Computed values

With DFT-HSE06, we obtain for CaSr2BaSe4 [P2/m] a computed band gap of 2.95 eV.

With DFT-HSE06, we obtain for WVS2Te2 [P3m1] a computed band gap of 0.00 eV.

Calculations on Pd2ReTi3 [P4/mmm] with HISS yield a lowest optical phonon at the zone centre (negative if imaginary) of 60.43 cm⁻¹.

Calculations on SnAgY2 [Amm2] with MS-PBEl yield an energy of formation of -0.64 eV/atom.

With DFT-PBEsol, we obtain for CuLi2 [I4/mmm] (constrained to the Ag2Cu lattice) a resistivity times mean free path, ρλ (in the basal plane) of 8.706 10⁻¹⁶ Ω m² and a resistivity times mean free path, ρλ (along c) of 12.13 10⁻¹⁶ Ω m².

With rev-vdW-DF2, we obtain for Zr3N2 [R-3m] (+2.4% [1-100] uniaxial strain, lateral dimensions fixed) a density of states within about 0.2 eV of the Fermi level of 0.531 states/eV per atom.

Calculations on WV [Pm-3m] with r²SCAN+rVV10 yield a computed band gap of 0.00 eV.

Calculations on VTiGe [P-62m] with DFT (LDA) (remark: doubtful: it includes the strain energy of another functional's geometry) yield an energy relative to the P4/nmm structure of 125.6 meV/atom.

Calculations on ZrHfCo2Mn2Si4 [C222] with PET-OMat-S (machine-learned potential) yield an elastic Debye temperature of 437.7 K.

With PBEsol+SOC, we obtain for NbZrC2 [R3m] a density of states within about 0.2 eV of the Fermi level of 0.530 states/eV per atom and a mean Fermi velocity of 2.888 10⁵ m/s.

With DFT-PBEsol, we obtain for Sr2PdGa3 [P-6m2] a bulk modulus of 50 GPa.

Calculations on B2AsSb [R3m] (biaxially strained by +1.6% in the (0001) plane) with PBEsol on HSE06 bands + SOC yield an electron mobility at 300 K (mean over directions) of 491.4 cm²/(V s), an electron mobility at 300 K (in the strained plane, on average) of 539.5 cm²/(V s), an electron mobility at 300 K (normal to the strained plane) of 395.4 cm²/(V s) and a hole mobility at 300 K (in the strained plane, on average) of 4068 cm²/(V s).